| formula | symmetry | system | method | result |
|---|---|---|---|---|
| LiTaO2 | P63/mmc, no. 194 | - | Boltzmann equation in r²SCAN | off-diagonal fraction κOD/κL at 300 K (BTE, r2SCAN) 0.38 %; r2SCAN Boltzmann-transport lattice thermal conductivity anisotropy (highest/lowest direction) at 300 K 4.50; minimum over directions of the lattice thermal conductivity κl at 300 K from r2SCAN Boltzmann transport 8.01 W m⁻¹ K⁻¹; ⟨Γ/ω⟩ (phonon BTE, r2SCAN, 300 K) 1.58 %; average lattice thermal conductivity at 300 K (r2SCAN) 26.7 W m⁻¹ K⁻¹ |
| Lu2Se | P63/mmc, no. 194 | - | optB86b-vdW | ΔHf -1.02 eV per atom |
| Ca2Pd3Al | R-3m | (01-12) surface | r2SCAN | electron work function 3.32 eV |
| LaScGe2O7 | P21/c | - | r2SCAN | cell volume per atom 13.7 Å3/atom |